Calculated properties

TiB in Pnma, +2.4% biaxial strain in the (010) plane by r2SCAN → longest distance from Ti to its first shell of neighbours 2.630 Å, strain normal to the (010) plane -0.576 %
K2Ti4O9 in C2/m, at 8 GPa by HSE06 → longest distance from Ti to its first shell of neighbours 2.202 Å, change in volume -8.744 %
B19 TiAu, at 10 GPa by PBEsol → longest distance from Ti to its first shell of neighbours 2.865 Å, change in volume -5.641 %
ordered Sr0.5Ca0.5Ti2O5 in No. 1, -3% biaxial strain in the (100) plane by HSE06 → longest distance from Ti to its first shell of neighbours 2.017 Å, strain normal to the (100) plane 2.060 %
ordered Zr0.5Ti0.5Si in No. 25 by r2SCAN → longest distance from Ti to its first shell of neighbours 3.578 Å
Ti3Ru3IrPt2Sn3 in No. 44 by r2SCAN → longest distance from Ti to its first shell of neighbours 2.951 Å
ordered Hf0.5Zr0.25Ti0.25O2 in No. 6, +3% uniaxial strain along [001] by PBEsol → longest distance from Ti to its first shell of neighbours 2.005 Å, mean transverse strain -1.263 %
calcium titanium nitride (Ca4TiN4) in No. 2, -1% uniaxial strain along [001] by r2SCAN → longest distance from Ti to its first shell of neighbours 1.968 Å, mean transverse strain 0.334 %
Zr2Ti4GeAs2 in Amm2, at 4.5 GPa by r2SCAN → longest distance from Ti to its first shell of neighbours 3.154 Å, change in volume -3.121 %
Ti2Ga intermetallic in No. 63 by r2SCAN → longest distance from Ti to its first shell of neighbours 3.034 Å
aluminum titanium oxide (Al2TiO5) in No. 58, at 20 GPa by r2SCAN → longest distance from Ti to its first shell of neighbours 1.785 Å, change in volume -10.20 %
orthorhombic TiPd martensite, +1% uniaxial strain along [001] by r2SCAN → longest distance from Ti to its first shell of neighbours 3.030 Å, mean transverse strain -0.301 %
Ti5Cu6Al in Immm, -0.8% biaxial strain in the (010) plane by r2SCAN → longest distance from Ti to its first shell of neighbours 3.263 Å, strain normal to the (010) plane 1.050 %
Ti6CSe2 in No. 12, -1.2% biaxial strain in the (001) plane by r2SCAN → longest distance from Ti to its first shell of neighbours 2.668 Å, strain normal to the (001) plane 1.092 %
tungsten titanium iridium oxide (WTi2IrO8) in No. 35 by r2SCAN → longest distance from Ti to its first shell of neighbours 2.056 Å
ordered Zr0.5Ti0.5S2 in No. 10, -3% biaxial strain in the (100) plane by HSE06+D3 → longest distance from Ti to its first shell of neighbours 2.413 Å, strain normal to the (100) plane 0.980 %
ordered Hf0.2Ti0.8N in No. 71, -0.5% uniaxial strain along [010] by r2SCAN → longest distance from Ti to its first shell of neighbours 2.206 Å, mean transverse strain 0.089 %
gamma-Ti3O5, -3.6% uniaxial strain along [100] by r2SCAN → longest distance from Ti to its first shell of neighbours 2.139 Å, mean transverse strain 1.205 %
Ti3MoSi4 in Pmmm, -1.5% biaxial strain in the (001) plane by r2SCAN → longest distance from Ti to its first shell of neighbours 2.875 Å, strain normal to the (001) plane 1.557 %
TiMnPdCd intermetallic in No. 47, +0.75% biaxial strain in the (010) plane by PBEsol (remark: doubtful) → longest distance from Ti to its first shell of neighbours 2.921 Å, strain normal to the (010) plane -0.904 %
TiRh2Al5 intermetallic in No. 8, -1.6% uniaxial strain along [001] by r2SCAN → longest distance from Ti to its first shell of neighbours 3.364 Å, mean transverse strain 0.588 %
ramsdellite TiO2 in No. 62, -1.5% uniaxial strain along [010] by HSE06 → longest distance from Ti to its first shell of neighbours 2.082 Å, mean transverse strain 0.342 %
ZrTiN2 in C2/m, -1.5% uniaxial strain along [100] by r2SCAN → longest distance from Ti to its first shell of neighbours 2.281 Å, mean transverse strain 0.411 %
Ti5C2N3 in Immm, -1.5% biaxial strain in the (001) plane by r2SCAN → longest distance from Ti to its first shell of neighbours 2.158 Å, strain normal to the (001) plane 0.826 %
titanium palladium gallium antimonide (Ti2Pd2GaSb) in No. 40 by r2SCAN → longest distance from Ti to its first shell of neighbours 3.108 Å
TiSnSSe3 in No. 8, +2% biaxial strain in the (100) plane by r2SCAN+D3(BJ) → longest distance from Ti to its first shell of neighbours 2.637 Å, strain normal to the (100) plane -2.902 %
Ti4CN3 in No. 65, +1.6% uniaxial strain along [010] by r2SCAN → longest distance from Ti to its first shell of neighbours 2.203 Å, mean transverse strain -0.283 %
titanium manganese telluride (TiMnTe4) in No. 12, at 4 GPa by r2SCAN+rVV10 → longest distance from Ti to its first shell of neighbours 2.725 Å, change in volume -8.964 %
ordered Hf0.5Ti0.5NiSi in No. 38 by r2SCAN → longest distance from Ti to its first shell of neighbours 2.700 Å
hafnium titanium nickel antimonide (Hf2Ti4NiSb) in No. 6, +0.8% biaxial strain in the (100) plane by r2SCAN → longest distance from Ti to its first shell of neighbours 3.252 Å, strain normal to the (100) plane -0.526 %
titanium cobalt silicide (TiCo6Si5) in No. 65, at 1.5 GPa by PBEsol → longest distance from Ti to its first shell of neighbours 2.802 Å, change in volume -0.645 %
Ti2Ru7 intermetallic in No. 69 by r2SCAN → longest distance from Ti to its first shell of neighbours 3.237 Å